Calculated properties

- amorphous mixed oxide of indium, gallium and zinc in the atomic proportions 2:1:2, Ga atom (neighbours O at 1.84, 1.91, 2.07 and 2.15 Å; H at 1.68 Å; nearest metal Zn at 2.94 Å; 1.68 Å from the defect) at an O vacancy holding one H (charge -1; as H on metal; the missing O was bonded to 1 In, 1 Ga and 1 Zn; nearest metals Ga at 1.9 Å, Zn at 1.9 Å, In at 2.2 Å, In at 3.5 Å and Ga at 3.5 Å): HSE06 on r2SCAN geometries (remark: such values missed their lab check; a learned potential made the glass; it may ionize in a larger cell; metals trap two of the electrons, and in HSE06 such forms are almost never as stable as charge +1) ⁷¹Ga C_Q -18.3 MHz, electric field gradient asymmetry parameter 0.75
- gas-phase electron-impact dissociative ionization e + IrCl(CO)2 → IrCl(CO)⁺ + CO + 2e: ωB97M-V//ωB97X-D3(BJ) (remark: not checked against measurements) thermodynamic threshold energy at 0 K 11.46 eV